Simulation summary

Within r2SCAN+D3(BJ), 1T-niobium disulphide (P-3m1, no. 164) is found to have a volume of 19.3 Å^3/atom. ZrTaNi4Si4 (Cmmm, no. 65) was studied in GGA-PBEsol, where its volume equals 13.0 Å^3/atom.